First-principles data

LaSnSe in P4/nmm, Sn_La⁰, 24-atom cell / DFT-PBEsol / density of states within about 0.4 eV of the Fermi energy: 0.521 states/eV per atom
Ti₂Ni₃CuAl₂ in P3m1, Ag_Ni (next to 3 Al, 1 Cu, 3 Ni and 4 Ti), 1 in 12 / GAM / density of states within about 0.4 eV of the Fermi energy: 0.709 states/eV per atom
Co₂C in Pnnm, Sn_Co, 1 in 16 / r2SCAN+SOC / density of states within about 0.4 eV of the Fermi energy: 0.779 states/eV per atom
PtCoO₂ delafossite, Ca_Pt, 25% Ca / DFT-PBEsol / density of states within about 0.4 eV of the Fermi energy: 0.263 states/eV per atom
WRhPtNi in I-4m2 / DFT (LDA) / density of states within about 0.4 eV of the Fermi energy: 0.754 states/eV per atom
K₂TiSnO₆ in P4mm, As_Sn, 1 in 4 / DFT-HSE06 (remark: doubtful: the cell isn't fully relaxed) / density of states within about 0.4 eV of the Fermi energy: 0.135 states/eV per atom / spin polarization ratio near the Fermi energy: -75.92 % / total spin moment per cell: 7 Bohr magnetons / largest local magnetic moment (spin contribution): 0.570 Bohr magnetons
ScNi6Si6 in P6/mmm, Pt substituting for Ni, 16.7% Pt / DFT-HSE06 / density of states within about 0.4 eV of the Fermi energy: 0.281 states/eV per atom
Sc₂AgZn in P4/mmm, Hf_Sc, 1 in 16 / DFT-r2SCAN / density of states within about 0.4 eV of the Fermi energy: 0.781 states/eV per atom
Ca₂Ru₂O₇ in I4₁/amd / DFT-r2SCAN / density of states within about 0.4 eV of the Fermi energy: 0.648 states/eV per atom
MnGa₂ in P4/mmm, Mo_Mn, 25% Mo / AM05 / density of states within about 0.4 eV of the Fermi energy: 0.559 states/eV per atom / spin polarization ratio near the Fermi energy: 2.38 % / total spin moment per cell: 5.261 Bohr magnetons / largest local magnetic moment (spin contribution): 2.598 Bohr magnetons
Ti6Ga2N in P4/mmm / r2SCAN+SOC / density of states within about 0.4 eV of the Fermi energy: 0.995 states/eV per atom
ordered Hf₀.₆Ti₀.₄C in Immm, Va_Hf⁰ (site 2 of 2), 30-atom cell / r2SCAN+SOC / density of states within about 0.4 eV of the Fermi energy: 0.255 states/eV per atom
VWMoRu in F-43m / rSCAN / density of states within about 0.4 eV of the Fermi energy: 0.959 states/eV per atom
Mo₂PtAl₉ in R3, Va_Mo⁰ (next to 12 Al), 48-atom cell / HISS / density of states within about 0.4 eV of the Fermi energy: 0.337 states/eV per atom
ZrNbCu₂Si₄ in P4mm, Ti_Zr, 1 in 4 / r2SCAN+SOC / density of states within about 0.4 eV of the Fermi energy: 0.211 states/eV per atom
SrPd₂SnAs in P4/nmm / DFT-r2SCAN / density of states within about 0.4 eV of the Fermi energy: 0.449 states/eV per atom
Ca₂Nb₃O₈ in C2/m, Ta_Nb (site 2 of 2), 1 in 6 / DFT-PBEsol / density of states within about 0.4 eV of the Fermi energy: 0.263 states/eV per atom
Ge₉Si₂C in P3m1, Va_Ge⁰ (site 7 of 9), 48-atom cell / r2SCAN+rVV10 / density of states within about 0.4 eV of the Fermi energy: 0.112 states/eV per atom
Ta₄WC₂N₃ in Cm, N_C⁰ (site 2 of 2), 30-atom cell / DFT-PBEsol / density of states within about 0.4 eV of the Fermi energy: 0.278 states/eV per atom
ordered V₃Te₀.₅Se₀.₅ in Pm-3 / DFT-HSE06 / density of states within about 0.4 eV of the Fermi energy: 0.413 states/eV per atom / E_mix (ref. V₃Te and V₃Se, both Pm-3n): 24.88 meV per atom
MgY₂ScC in P4/mmm, Hf_Sc, 1 in 6 / HISS / density of states within about 0.4 eV of the Fermi energy: 0.525 states/eV per atom
Al2B5N5As2 in R3m, P substituting for N (site 4 of 5), 5% P / rVV10 / density of states within about 0.4 eV of the Fermi energy: 0.074 states/eV per atom
Y₂C in Fd-3m / DFT-PBEsol / density of states within about 0.4 eV of the Fermi energy: 0.936 states/eV per atom
La5YIn6 in C2/m, neutral In vacancy (next to 6 In, 7 La and 1 Y), 24-atom cell / DFT-PBEsol (remark: doubtful: it relaxed to a cell whose proportions differ from the given one's by over 8%) / density of states within about 0.4 eV of the Fermi energy: 0.835 states/eV per atom